Simulation summary

ordered CdSe0.5Te0.5 (Cm), As on the Te site (site 3 of 4), 12.5% As-doped by HSE -> computed largest eigenvalue gap in the neighborhood of the Fermi level 0.863 eV, computed electronic gap between occupied and empty levels 0.000 eV
Cu3Pt (I4/mmm), (100)-oriented surface, 7.4 Å thick film by GGA-PBEsol -> computed E_gap 0.00 eV [expt.: bulk Cu3Pt (disordered fcc (A1), Fm-3m): band gap 0 eV (metallic, no gap)]
orthorhombic CaZrO3 (Pnma) by HSE -> length of lattice vector a 5.757 angstrom, b-axis lattice constant 8.004 angstrom, unit-cell edge length c 5.575 angstrom [expt.: a = 4.02 Å (perovskite, pseudocubic cell, on the paper's own axes)]
AgCl3Mg (P2_1/m), (001)-oriented surface, 17.7 Å thick film by HISS -> E_vac − E_VBM 7.87 eV